- atomic H adsorbed on GaN(0001), with H on three in four of the top Ga atoms, coverage 0.95 per nm²: RPBE-D3//r2SCAN+rVV10 (remark: not checked against measurements; the slab has an unscreened polarization field; at best metastable, as a reacted form is lower in r2SCAN+rVV10; a bond of the surface opens) E_slab+ads − E_slab − E_ads,free -1.20 eV, adsorption energy relative to ½ H2 1.09 eV
- SF6 on a Si(100)-(2×1) slab whose dimer atoms each carry one Cl, coverage 0.85 per nm², intact: ωB97M-V//r2SCAN+rVV10 (remark: not checked against measurements) E_slab+ads − E_slab − E_ads,free -0.19 eV
- Fe(acac)3 on the hydroxylated α-Al2O3(0001) surface with 15.3 bridging OH per square nanometre, coverage 0.73 per nm², intact: rev-vdW-DF2//r2SCAN+rVV10 (remark: not checked against measurements) E_slab+ads − E_slab − E_ads,free -1.15 eV
- SiH2Cl2 adsorbed on the clean InP(110) surface, coverage 0.68 per nm², intact: ωB97M-V//r2SCAN+rVV10 (remark: the same calculation in r2SCAN+rVV10 missed its lab check; at best metastable, as a reacted form is lower in r2SCAN+rVV10) E_slab+ads − E_slab − E_ads,free -0.75 eV
- NH2 adsorbed on TiN(111), with a full layer of O in the places of the next N, and H on one O in three, coverage 1.08 per nm², intact: RPA@PBEsol//r2SCAN+rVV10 (remark: not checked against measurements; an idealized termination; at best metastable, as a reacted form is lower in r2SCAN+rVV10; a bond of the surface opens) E_slab+ads − E_slab − E_ads,free -1.74 eV
- MoCl5 on Mo(110) with 3.6 preadsorbed CH3 per nm², 1.12 nm² cell: RPBE//rev-vdW-DF2 (remark: the same calculation in rev-vdW-DF2 missed its lab check on clean surfaces; a bond is so stretched that an adsorbate may be little more than its pieces; an adsorbed state may be short-lived; it may split as it lands) chemisorption or physisorption energy (negative if bound) -3.96 eV, change in adsorption energy relative to the clean surface (positive = weaker binding) 0.13 eV
- NEt3 adsorbed on Si0.5Ge0.5(100)-(2×1), with one H on each dimer atom, coverage 0.82 per nm², intact: rev-vdW-DF2//r2SCAN+rVV10 (remark: not checked against measurements; one random arrangement of the alloy) E_slab+ads − E_slab − E_ads,free -0.41 eV
- CH3NNH adsorbed on Pt(111): RPBE//rev-vdW-DF2 (remark: the same calculation in rev-vdW-DF2 missed its lab check) chemisorption or physisorption energy (negative if bound) -0.62 eV, energy of formation from CH4(g), NH3(g) and H2(g) 3.31 eV